AlI on Al/Ni-terminated NiAl(110) | RPBE//rev-vdW-DF2 (remark: the same calculation in rev-vdW-DF2 missed its lab check) | adsorption energy (negative if bound) -2.05 eV | formation energy (against Al(s), HI(g) and H2(g)) -1.65 eV
imidazole adsorbed on Si(100)-(2×1), with one OH and one H on each dimer, and every OH on the same side of the row, coverage 0.85 per nm², intact | RPBE-D3//r2SCAN+rVV10 (remark: not checked against measurements) | adsorption energy (negative if bound) -0.73 eV
atomic F adsorbed on Al-terminated γ-TiAl(110) | r2SCAN+rVV10//rev-vdW-DF2 (remark: the same calculation in rev-vdW-DF2 missed its lab check; the slab's lower magnetic state isn't used) | adsorption energy (negative if bound) -5.18 eV | formation energy (against HF(g) and H2(g)) -1.51 eV
CoCp2 adsorbed on hydroxylated α-Al2O3(0001), with 15.3 bridging OH per nm², coverage 0.73 per nm², intact | HSE06-D3//r2SCAN+rVV10 (remark: not checked against measurements) | adsorption energy (negative if bound) -0.83 eV
cyclo[CH(SiI3)CHCHCHCH] ring adsorbed on Si-terminated IrSi(011) (b < a < c setting) | RPBE//rev-vdW-DF2 (remark: the same calculation in rev-vdW-DF2 missed its lab check) | adsorption energy (negative if bound) -0.49 eV | formation energy (against HI(g), SiH4(g), CH4(g) and H2(g)) 4.38 eV
C2H6 on alpha-cristobalite SiO2(101) bearing 4.9 surface Si-CH3 groups per nm², coverage 0.61 per nm², intact | ωB97M-V//r2SCAN+rVV10 (remark: not checked against measurements) | adsorption energy (negative if bound) -0.22 eV
H2S on defective single-layer MoS2 (unsupported), with 1 in 16 S sites of the top S layer vacant, coverage 0.72 per nm², intact | ωB97M-V//r2SCAN+rVV10 (remark: not checked against measurements) | adsorption energy (negative if bound) -0.38 eV
H2O on Mo(110) with 2.7 preadsorbed CH2CHCH2 per nm², 1.12 nm² cell | r2SCAN+rVV10//rev-vdW-DF2 (remark: the same calculation in rev-vdW-DF2 missed its lab check on clean surfaces) | adsorption energy (negative if bound) -0.63 eV | change in adsorption energy from the clean surface (positive if weaker) 0.16 eV
Ta(NMe2)5 adsorbed on bare Co(0001), coverage 0.68 per nm², intact | rev-vdW-DF2 (remark: the same calculation in r2SCAN+rVV10 missed its lab check) | adsorption energy (negative if bound) -1.07 eV
RuCp2 adsorbed on bare bixbyite In2O3(111), coverage 0.56 per nm², intact | HSE06-D3//r2SCAN+rVV10 (remark: not checked against measurements) | adsorption energy (negative if bound) -1.17 eV
hydroxylated monoclinic HfO2(-111) with 2.3 terminal OH, 2.3 bridging OH and 2.3 H2O per nm², with H2S adsorbed, coverage 0.76 per nm², intact | ωB97M-V//r2SCAN+rVV10 (remark: not checked against measurements; at best metastable, as a reacted form is lower in r2SCAN+rVV10) | adsorption energy (negative if bound) -0.65 eV
dicobalt hexacarbonyl tert-butylacetylene adsorbed on bare Ru(0001), coverage 0.63 per nm², intact | r2SCAN+rVV10 (remark: this method missed its lab check; partly dissociated, with a bond stretched by over 18%) | adsorption energy (negative if bound) -7.29 eV
NH3 on clean Cu2O(111), coverage 0.81 per nm², intact | ωB97M-V//r2SCAN+rVV10 | adsorption energy (negative if bound) -1.79 eV
Ir(acac)(CO)2 adsorbed on Ir(111) precovered with 1.2 acac per nm², 1.61 nm² cell, acac: acetylacetonate | rev-vdW-DF2 (remark: this method missed its lab check on clean surfaces) | adsorption energy (negative if bound) -2.75 eV | change in adsorption energy from the clean surface (positive if weaker) 0.24 eV
SiH3(NiPr2) adsorbed on bare CoSi2(111), ending in a Si-Co-Si trilayer, coverage 0.91 per nm², intact | vdW-DF2 (remark: not checked against measurements; at best metastable, as a reacted form is lower in r2SCAN+rVV10) | adsorption energy (negative if bound) -0.49 eV
SiMe2(NMe2)2 adsorbed on hydroxylated anatase TiO2(001), with 4.7 terminal OH per nm², coverage 0.78 per nm², intact | RPBE-D3//r2SCAN+rVV10 (remark: not checked against measurements; the real surface's reconstruction is left out; at best metastable, as a reacted form is lower in r2SCAN+rVV10) | adsorption energy (negative if bound) -0.98 eV